Simulation summary

compound	space group	system	method	remark	result
Ru	P6₃/mmc, no. 194	unsupported nanowire of diameter 0.44 nm with its axis along [21̄1̄0], made, 3-atom repeat unit	RPBE on rescaled r2SCAN geometries	not checked against measurements	E − E_bulk per atom at 0 K 2.329 eV atom⁻¹; (E − E_bulk)/A at 0 K (A the nominal surface area) 2.95 J/m2
hydroxylated monoclinic HfO2(-111), with 2.3 terminal OH and 2.3 bridging OH per nm²	-	band of the Hf-O stretch of OH bonded to Hf (mixed with the torsion of OH bonded to Hf; one mode per cell) at the reacting site before the step OH* + EtSH → SEt* + H2O, 1.3 nm² cell	DFT-PBEsol	not checked against measurements; rough, from few k-points	IIR per cell (in-plane, x + y) 26 km/mol
SiO2	P3121	α-quartz structure, in tension along [2-1-13], other stresses relaxed	DFT-r2SCAN	the indices depend on the axes' setting, which may be turned 180° about c from the usual one	tensile Cauchy stress σ at a strain of 31.2% 50.4 GPa; tensile Cauchy stress σ at a strain of 31.9% 51.0 GPa
amorphous InGaZnO4	-	O atom (bonded to 1 In, 1 Ga and 1 Zn; 3.12 Å from the defect) at an O vacancy (charge 0; the missing O was bonded to 1 In and 3 Zn; nearest metals Zn at 1.6 Å, In at 1.7 Å, Zn at 1.8 Å, Zn at 2.8 Å and Zn at 3.3 Å)	DFT-r2SCAN	such values missed their lab check; a learned potential made the glass; includes a lasting rearrangement of the glass	oxygen-17 quadrupolar coupling C_Q 3.40 MHz; quadrupole asymmetry parameter η 0.60
oxidation of the Si-Si bond in the silicon cluster model Si(OH)₃-SiH₃ by H₂O₂ in aqueous solution	-	1 further explicit water, etchant at 1 mol/L, multistep oxidation	B3LYP-D4/C-PCM	this method missed its lab check	increase in Gibbs energy at 25 °C across the pair of points setting the barrier in ωB97M-V 109.0 kJ/mol
N on O's site in amorphous In-Ga oxide (In:Ga = 3:1)	-	at an O site originally bonded to Ga at 1.82 Å, In at 2.23 Å, In at 2.24 Å, Fermi level at the conduction band minimum, against ½N2 and ½O2	HISS	a learned potential made the glass; not checked against measurements, and a related check on crystals missed; a single hole may be bound too weakly; one site in one model	formation energy at charge 0 4.53 eV
α-Ga₂O₃	-	interstitial iron atom (Feᵢ), charge state +2, 4 unpaired electrons, free-carrier scattering neglected, defect concentration 1 × 10²⁰ cm⁻³	r2SCAN + T-matrix and Boltzmann transport	this method missed its lab check on dopants that give free carriers; the defect's scattering is probably a little low; leaves out scattering by the defect's spin or reorientation	mode-averaged phonon-defect scattering rate at ν = 1.5 THz 6.8 ns⁻¹; mode-averaged phonon-defect scattering rate at ν = 2 THz 27 ns⁻¹; mode-averaged phonon-defect scattering rate at ν = 3 THz 200 ns⁻¹; mode-averaged phonon-defect scattering rate at ν = 4 THz 150 ns⁻¹; mode-averaged phonon-defect scattering rate at ν = 6 THz 150 ns⁻¹; mode-averaged phonon-defect scattering rate at ν = 8 THz 200 ns⁻¹
polar orthorhombic ZrO₂ (space group 29) with cation-site Fe at 18.8% and compensating O vacancies on 4.69% of the O sublattice	-	zero stress, single Zr₂₆Fe₆O₆₁ SQS, homogeneous polarization switching via Pbcm, O ions crossing the cation planes	r2SCAN+rVV10	not checked against measurements	transition-state energy for polarization switching, relative to the initial polar state 114.9 meV per formula unit; total energy change on polarization reversal with the dopant configuration frozen 25.3 meV per formula unit; Ps = ΔP/2 along the c axis 73.2 μC/cm²